First-principles data

According to SevenNet-l3i5 (machine-learned potential), Pd₃ZnIn₂ (P4/mmm, tetragonal) (remark: doubtful: it relaxed to a cell whose proportions differ from the given one's by over 8%) has a lowest optical phonon at the zone centre (negative if imaginary) of 52.06 cm⁻¹. According to DFT-PBEsol, RbTiSe₂(001) (C2/c, monoclinic) (11.0 Å thick) has an electron affinity of 3.7 eV.